Simulation summary

We ran RPBE//rev-vdW-DF2 on surface-bound TaHBr4 on aluminum-terminated Al3Ta(110) (remark: the same calculation in rev-vdW-DF2 missed its lab check) and found that its reaction energy of formation from solid tantalum, gaseous HBr and gaseous H2 is -4.30 eV. We ran r2SCAN+rVV10 on rescaled PBEsol geometries on the step running along the [1-11] direction on the (110) facet of W (space group Im-3m, #229) (obtained from the unreconstructed stepped (3 2 -1) surface with single-layer steps and 6.4 Å terraces) (remark: this method missed its lab check) and found that its energy to form one repeat length of step edge is 595 meV and its step line energy is 216.7 meV/Å.